DFT results

- ordered Ag2Te0.5Se2.5 (I4/m, No. 87): MACE-MPA-0 (machine-learned potential) formation enthalpy -0.05 eV per atom
- Zr6FeCd5 (Immm, No. 71): DFT-PBEsol volume per atom 20.0 Å^3/atom
- SrCaSb4O8 (Cm, No. 8): MACE-MPA-0+D3(BJ) (machine-learned potential) K_0 36 GPa
- Ru8Si (I4/mmm, No. 139): DFT (LDA) theoretical band-gap energy 0.00 eV